## hydroxyl-covered monoclinic ZrO<sub>2</sub>(-111) with a bridging OH density of 4.5 × 10¹⁴ cm⁻², surface Zr atom (bonded to 6 O; 1.2 Å below the adsorbate-free surface's top heavy atom) beside the adsorbed product of the step O-H* + (O)2Zr(C5H5)(NMe2)* → (O)3Zr(C5H5)* + HNMe2 (earlier: ZrCp(NMe2)3 binds at O-H and loses NMe2 as HNMe2, then the grafted group loses NMe2 as HNMe2 to another O-H), adsorption density 0.75 nm⁻²
r2SCAN ΔSCF on r2SCAN+rVV10 geometries results
remark: its lab check passed, but had no case like this; the product may have lower forms; less sure for a transition metal in a compound
binding energy offset of the zirconium 3d5/2 photoemission peak from the substrate's own peak: 0.56 eV
initial-state Zr 3d5/2 chemical shift referenced to the substrate signal: 0.47 eV
ΔBE_final(Zr 3d5/2) vs. substrate peak: 0.09 eV